{"formula": "gaseous RhH(acac)(NH2)", "case": "acac: acetylacetonate", "xc": "PW6B95-D3(BJ)//ωB97X-D3(BJ)", "singlet–triplet gap (ET − ES) [kJ mol⁻¹]": 29.7}
{"formula": "gaseous HfH2", "xc": "r2SCAN-D4//PBE0-D3(BJ)", "energy of the triplet relative to the singlet [kJ mol⁻¹]": 10.4}
{"formula": "gaseous RuO2(NH2O)(OH)", "xc": "PBE0-D3(BJ)//ωB97X-D3(BJ)", "singlet–triplet gap (ET − ES) [kJ mol⁻¹]": 28.8}
{"formula": "gaseous Rh(C2H4)Cp", "xc": "PW6B95-D3(BJ)//ωB97X-D3(BJ)", "singlet–triplet gap (ET − ES) [kJ mol⁻¹]": 28.3}
{"formula": "gaseous WF4", "xc": "ωB97M-V//PBE0-D3(BJ)", "energy of the triplet relative to the singlet [kJ mol⁻¹]": 52.8}
{"formula": "gaseous HfEt2", "xc": "r2SCAN-D4//PBE0-D3(BJ)", "energy of the triplet relative to the singlet [kJ mol⁻¹]": 26.3}
{"formula": "gaseous Mo(N(SiH3)2)(N(CH3)2)3", "xc": "PW6B95-D3(BJ)//ωB97X-D3(BJ)", "singlet–triplet gap (ET − ES) [kJ mol⁻¹]": 36.9}
{"formula": "gaseous Rh(NH2NH)Cl2", "xc": "PBE0-D3(BJ)//ωB97X-D3(BJ)", "singlet–triplet gap (ET − ES) [kJ mol⁻¹]": 23.2}
{"formula": "gaseous Zr(OH)2", "xc": "r2SCAN-D4//PBE0-D3(BJ)", "remark": "a ground state's spin is unsure", "energy of the triplet relative to the singlet [kJ mol⁻¹]": -7.6}
{"formula": "gaseous YCl", "xc": "ωB97M(2)//PBE0-D3(BJ)", "energy of the triplet relative to the singlet [kJ mol⁻¹]": 70.3}
{"formula": "gaseous Ni(tmeda)(SiH3)Cl", "case": "tmeda: tetramethylethylenediamine", "xc": "PBE0-D3(BJ)//ωB97X-D3(BJ)", "singlet–triplet gap (ET − ES) [kJ mol⁻¹]": 0.1}
{"formula": "gaseous ScI", "xc": "ωB97M-V//PBE0-D3(BJ)", "remark": "spin-contaminated; a ground state's spin is unsure", "energy of the triplet relative to the singlet [kJ mol⁻¹]": 1.1}
{"formula": "gaseous Ru(allyl)2", "xc": "ωB97M(2)//PBE0-D3(BJ)", "remark": "a ground state's spin is unsure", "energy of the triplet relative to the singlet [kJ mol⁻¹]": 31.1}
{"formula": "gaseous Rh(acac)(CO)", "case": "acac: acetylacetonate", "xc": "PBE0-D3(BJ)//ωB97X-D3(BJ)", "singlet–triplet gap (ET − ES) [kJ mol⁻¹]": 36.0}
{"formula": "gaseous [V(nPr)4]2", "xc": "ωB97M(2)//PBE0-D3(BJ)", "remark": "a ground state's spin is unsure", "energy of the triplet relative to the singlet [kJ mol⁻¹]": 0.0}
{"formula": "gaseous [WEt5]2", "xc": "r2SCAN-D4//PBE0-D3(BJ)", "remark": "a ground state's spin is unsure", "energy of the triplet relative to the singlet [kJ mol⁻¹]": 5.0}